scalar-relativistic r²SCAN run on C + O system (two neutral atoms in free space), sign convention: + for a positive O end, state: lowest found finished: dipole moment at R = 0.05 Å = 0.09 D, dipole moment at R = 0.07 Å = -0.38 D, dipole moment at R = 0.1 Å = -0.74 D, dipole moment at R = 0.125 Å = -1.03 D, dipole moment at R = 0.15 Å = -1.29 D, dipole moment at R = 0.2 Å = -1.69 D
ωB97X-D3(BJ) run on gaseous AlH2(N(CH3)2) finished: total dipole moment = 1.06 D